Simulation summary

compound, space group, theory, remark, energy of mixing from Sn2SiSe4 and Sn2SiS4 in the Cm structure [meV/atom]
Sn2SiSe3S, Cm, HSE06 hybrid DFT, doubtful: the cell and its end members may not have kept one structure, 1.575